DFT results

Sc2PtCdZn2 [Amm2] / PBEsol / longest Zn bond length in the first coordination shell 3.125 Å
MgZnSiO₄ [Imma], +1.6% (001) biaxial strain / PBEsol / longest Zn bond length in the first coordination shell 2.132 Å / εzz (z normal to the (001) plane) -1.766 %
FeZn13 [C2/m], +2% biaxial strain in the (001) plane / PBE / longest Zn bond length in the first coordination shell 3.165 Å / εzz (z normal to the (001) plane) -1.764 %
Be₃ZnO₄ [Amm2] / PBE / longest Zn bond length in the first coordination shell 1.968 Å
CdHg₂Zn₂Te₅ [Imm2], +2.25% uniaxial strain parallel to [100] / PBEsol / longest Zn bond length in the first coordination shell 2.680 Å / mean transverse normal strain -0.725 %
MgZn₅O₆ [Cm], -3% uniaxial strain parallel to [100] / PBEsol / longest Zn bond length in the first coordination shell 1.988 Å / mean transverse normal strain 1.062 %
HgZn₃S₄ [Pm], +2% (010) biaxial strain / r²SCAN / longest Zn bond length in the first coordination shell 2.401 Å / εzz (z normal to the (010) plane) -1.686 %
MgZn₆O₇ [C2/m], -2.4% uniaxial strain parallel to [010] / PBEsol / longest Zn bond length in the first coordination shell 2.172 Å / mean transverse normal strain 0.759 %
Au₇Zn [P2/m], -1.5% uniaxial strain parallel to [010] / PBEsol / longest Zn bond length in the first coordination shell 2.876 Å / mean transverse normal strain 0.632 %
Li₂Zn₂GaSb [Pm], -3.6% (001) biaxial strain / PBE / longest Zn bond length in the first coordination shell 2.917 Å / εzz (z normal to the (001) plane) 1.146 %
H2ZnSO5 [P-1], -1.2% biaxial strain in the (100) plane / r²SCAN / longest Zn bond length in the first coordination shell 2.204 Å / εzz (z normal to the (100) plane) 0.912 %
Mg₂Zn₂TeSe₃ [Fmm2], -0.75% (001) biaxial strain / PBE / longest Zn bond length in the first coordination shell 2.650 Å / εzz (z normal to the (001) plane) 0.897 %
FeZn₃C₄ [Immm], at 8 GPa / PBEsol / longest Zn bond length in the first coordination shell 2.801 Å / relative change in volume ΔV/V0 -4.407 %
Mg3ZnO4 [Cmmm] / PBE / longest Zn bond length in the first coordination shell 2.162 Å
Mg₂ZnO₃ [Immm], +4.5% (001) biaxial strain / PBEsol / longest Zn bond length in the first coordination shell 2.210 Å / εzz (z normal to the (001) plane) -2.193 %
Ni₅AuZn₆ [Pmmm], +3% (100) biaxial strain / PBEsol / longest Zn bond length in the first coordination shell 2.982 Å / εzz (z normal to the (100) plane) -4.701 %